DFT results

With ωB97M-V/SMD//B3LYP-D4 with no outer waters, we obtain for aqueous [Cr(H2O)6]²⁺ (octahedral, quintet) a HOMO eigenvalue of -8.151 eV, a LUMO level (possibly a diffuse orbital) of 0.286 eV, a continuum solvation free energy ΔG<sub>solv</sub> of -889.1 kJ mol⁻¹ and a μ about the COM of 3.46 D. Calculations on aqueous [TiOCl2(OH)2]²⁻ (distorted trigonal bipyramidal, singlet) with ωB97M-V/SMD//B3LYP-D4 with no outer waters yield a HOMO eigenvalue of -9.515 eV, a LUMO level (possibly a diffuse orbital) of 0.767 eV, a continuum solvation free energy ΔG<sub>solv</sub> of -809.6 kJ mol⁻¹ and a μ about the COM of 3.54 D. With ωB97M-V/SMD//B3LYP-D4 with no outer waters, we obtain for aqueous [Y(C2H4NO2)(H2O)6]²⁺ (dodecahedral, singlet, ligand bound by 1 amine N and 1 carboxyl O; ligand, in any protonation state: glycinate) a HOMO eigenvalue of -10.147 eV, a LUMO level (possibly a diffuse orbital) of 0.326 eV, a continuum solvation free energy ΔG<sub>solv</sub> of -1029.1 kJ mol⁻¹ and a μ about the COM of 24.53 D. With ωB97M-V/SMD//B3LYP-D4 with no outer waters, we obtain for [ZnF<sub>4</sub>]2- (solvent: water) (tetrahedral coordination, spin singlet) a HOMO eigenvalue of -10.959 eV, a LUMO level (possibly a diffuse orbital) of 0.980 eV, a continuum solvation free energy ΔG<sub>solv</sub> of -882.9 kJ mol⁻¹ and a μ about the COM of 0.01 D. Calculations on the aqueous [Cu(NO<sub>3</sub>)(OH)(H<sub>2</sub>O)<sub>3</sub>] complex (square pyramidal, doublet, ligand bound by 1 O; ligand, in any protonation state: nitrate) with ωB97M-V/SMD//B3LYP-D4 with no outer waters yield a HOMO eigenvalue of -10.114 eV, a LUMO level (possibly a diffuse orbital) of -0.394 eV, a continuum solvation free energy ΔG<sub>solv</sub> of -166.1 kJ mol⁻¹ and an electric dipole moment (μ) of 12.13 D. Calculations on the aqueous [Cu(C<sub>4</sub>H<sub>4</sub>O<sub>4</sub>)(H<sub>2</sub>O)<sub>5</sub>] complex (octahedral, doublet, ligand bound by 1 carboxyl O; ligand, in any protonation state: succinate) with ωB97M-V/SMD//B3LYP-D4 with no outer waters yield a HOMO eigenvalue of -9.843 eV, a LUMO level (possibly a diffuse orbital) of -0.616 eV, a continuum solvation free energy ΔG<sub>solv</sub> of -208.0 kJ mol⁻¹ and an electric dipole moment (μ) of 17.38 D. With ωB97M-V/SMD//B3LYP-D4 with no outer waters, we obtain for aqueous [Sr(SO4)(H2O)7] (dodecahedral, singlet, ligand bound by 1 sulfuryl O; ligand, in any protonation state: sulfate) a HOMO eigenvalue of -9.703 eV, a LUMO level (possibly a diffuse orbital) of 0.372 eV, a continuum solvation free energy ΔG<sub>solv</sub> of -376.0 kJ mol⁻¹ and an electric dipole moment (μ) of 32.16 D. Calculations on [Cd(NH<sub>2</sub>OH)(OH)(H<sub>2</sub>O)<sub>4</sub>]⁺(aq) (octahedral, singlet, ligand bound by 1 amine N, protonated at O on N; ligand, in any protonation state: hydroxylamine) with ωB97M-V/SMD//B3LYP-D4 with no outer waters yield a HOMO eigenvalue of -9.794 eV, a LUMO level (possibly a diffuse orbital) of 0.396 eV, a continuum solvation free energy ΔG<sub>solv</sub> of -387.2 kJ mol⁻¹ and a μ about the COM of 15.29 D. With ωB97M-V/SMD//B3LYP-D4 with no outer waters, we obtain for [CdF<sub>4</sub>]2- (solvent: water) (tetrahedral coordination, spin singlet) a HOMO eigenvalue of -10.888 eV, a LUMO level (possibly a diffuse orbital) of 0.705 eV, a continuum solvation free energy ΔG<sub>solv</sub> of -848.5 kJ mol⁻¹ and a μ about the COM of 0.02 D. Calculations on aqueous-phase [Fe(C<sub>6</sub>H<sub>4</sub>NO<sub>2</sub>)(H<sub>2</sub>O)<sub>4</sub>]2+ (octahedral, sextet, ligand bound by 1 carboxyl O and 1 ring N; ligand, in any protonation state: picolinate) with ωB97M-V/SMD//B3LYP-D4 with no outer waters yield a HOMO eigenvalue of -10.360 eV, a LUMO level (possibly a diffuse orbital) of -2.162 eV, a continuum solvation free energy ΔG<sub>solv</sub> of -933.9 kJ mol⁻¹ and a μ about the COM of 20.84 D. Calculations on the [Co(H<sub>2</sub>O)<sub>6</sub>]3+ cation in aqueous media (octahedral structure, 2S + 1 = 1) with ωB97M-V/SMD//B3LYP-D4 with no outer waters yield a HOMO eigenvalue of -13.419 eV, a LUMO level (possibly a diffuse orbital) of -1.628 eV, a continuum solvation free energy ΔG<sub>solv</sub> of -2060.3 kJ mol⁻¹ and a μ about the COM of 0.04 D. With ωB97M-V/SMD//B3LYP-D4 with no outer waters, we obtain for the aqueous [B(H<sub>3</sub>SiO<sub>4</sub>)(OH)<sub>2</sub>] complex (trigonal planar, singlet, ligand bound by 1 O, protonated at O ×3; ligand, in any protonation state: silicate) a HOMO eigenvalue of -11.567 eV, a LUMO level (possibly a diffuse orbital) of 0.490 eV, a continuum solvation free energy ΔG<sub>solv</sub> of -81.9 kJ mol⁻¹ and an electric dipole moment (μ) of 1.95 D. With ωB97M-V/SMD//B3LYP-D4 with no outer waters, we obtain for [InCl<sub>2</sub>(H<sub>2</sub>O)<sub>4</sub>]⁺(aq) (octahedral structure, 2S + 1 = 1) a HOMO eigenvalue of -10.582 eV, a LUMO level (possibly a diffuse orbital) of -0.055 eV, a continuum solvation free energy ΔG<sub>solv</sub> of -423.1 kJ mol⁻¹ and a μ about the COM of 18.43 D. Calculations on aqueous [Co(C3H6NO3)(H2O)4]⁺ (octahedral, quartet, ligand bound by 1 amine N and 1 carboxyl O, protonated at alcohol O; ligand, in any protonation state: L-serinate) with ωB97M-V/SMD//B3LYP-D4 with no outer waters yield a HOMO eigenvalue of -9.531 eV, a LUMO level (possibly a diffuse orbital) of 0.530 eV, a continuum solvation free energy ΔG<sub>solv</sub> of -398.5 kJ mol⁻¹ and a μ about the COM of 16.69 D. With ωB97M-V/SMD//B3LYP-D4 with no outer waters, we obtain for the aqueous [Zn(H<sub>2</sub>P<sub>2</sub>O<sub>7</sub>)(H<sub>2</sub>O)<sub>4</sub>] complex (octahedral, singlet, ligand bound by 2 phosphoryl O, protonated at phosphoryl O ×2; ligand, in any protonation state: pyrophosphate) a HOMO eigenvalue of -10.694 eV, a LUMO level (possibly a diffuse orbital) of 0.385 eV, a continuum solvation free energy ΔG<sub>solv</sub> of -298.7 kJ mol⁻¹ and an electric dipole moment (μ) of 25.63 D. Calculations on aqueous [Fe(C2H3N3)(OH)(H2O)4]²⁺ (octahedral, sextet, ligand bound by 1 ring N, protonated at ring N; ligand, in any protonation state: 1,2,4-triazole) with ωB97M-V/SMD//B3LYP-D4 with no outer waters yield a HOMO eigenvalue of -10.773 eV, a LUMO level (possibly a diffuse orbital) of -1.475 eV, a continuum solvation free energy ΔG<sub>solv</sub> of -914.0 kJ mol⁻¹ and a μ about the COM of 15.30 D.